Calculated properties

CoSi2 (Fm-3m), exchange of a host Co atom with a neighboring Co vacancy, jump vector (0, 0.5, 0.5) in fractional coordinates, jump length 3.76 Å
functional: r²SCAN
remark: not checked against measurements; the jump passes through an intermediate minimum
saddle-point energy relative to the initial state: 2.78 eV

CH3CH(CH3)O adsorbate on Ru(0001)
functional: optB88-vdW//rev-vdW-DF2
remark: the same calculation in rev-vdW-DF2 missed its lab check
formation energy (gas-phase references: CH4, H2O, H2): 0.96 eV

O vacancy with added 2 F near the interface of Al2O3 on Al0.25Ga0.75N(0001), a-Al2O3/Al0.25Ga0.75N(000-1) N-face, interface 2, 1.1 Å into the a-Al2O3
functional: HSE
remark: one site in one model; the defect moves or rebonds away from this site; not checked against measurements
final-minus-initial energy of the passivation reaction, exchanging atoms with molecular F2, at EF = Ev + Eg/2 of Al0.25Ga0.75N: -8.77 eV
passivation reaction energy (negative if exothermic) from 2 HF, releasing H2 (Fermi level at mid-gap of Al0.25Ga0.75N): -2.96 eV

amorphous Ga-Zn oxide (Ga:Zn = 5:1), O atom (bonded to 3 Ga; 2.98 Å from the defect) at an O vacancy holding one H (charge +1; as H on metal; the missing O was bonded to 3 Ga; nearest metals Ga at 1.8 Å, Ga at 2.2 Å, Ga at 2.4 Å, Ga at 3.3 Å and Ga at 3.5 Å)
functional: r²SCAN
remark: such values missed their lab check; a learned potential made the glass
nuclear quadrupole coupling constant C_Q of ¹⁷O: 5.96 MHz
electric field gradient asymmetry parameter: 0.32

the reaction SiClF3* → SiF3* + Cl* on Si-terminated tetragonal WSi2(112)
functional: r2SCAN+rVV10//rev-vdW-DF2
remark: not checked against measurements
energy of reaction with all species adsorbed separately: -1.36 eV

gaseous PtCl2⁺, quartet, cation of: platinum dichloride
functional: ωB97X-D3(BJ)
harmonic vibrational wavenumber (mode 1 of 4, in increasing order): 71 cm-1
harmonic vibrational wavenumber (mode 2 of 4, in increasing order): 72 cm-1
harmonic vibrational wavenumber (mode 3 of 4, in increasing order): 457 cm-1
harmonic vibrational wavenumber (mode 4 of 4, in increasing order): 490 cm-1

NiI2* dissociation to NiI* + I* on the NiAl(110) surface exposing both Al and Ni
functional: optB88-vdW//rev-vdW-DF2
remark: this method puts whole depositions too far uphill
energy of reaction with all species adsorbed separately: 0.29 eV

gaseous AcOMe, name: methyl acetate
functional: B2GP-PLYP-D3(BJ)//ωB97X-D3(BJ)
IP_vert: 10.54 eV
adiabatic ionisation energy: 10.13 eV